Calculations on Pt2AgCu4Al3 (Cm) with MACE-MPA-0 (machine-learned potential) yield an atomic volume of 15.1 Å^3/atom.
With PET-OMAD-S (machine-learned potential), we obtain for Ge2SiC (P3m1) an atomic volume of 16.3 Å^3/atom.
Calculations on In3PAs2 (P3m1) with DFT-PBE yield an atomic volume of 28.3 Å^3/atom.
With PET-OMat-S (machine-learned potential), we obtain for ordered Mg0.4Hg0.4Zn0.2Te (Cm, #8) an atomic volume of 34.3 Å^3/atom.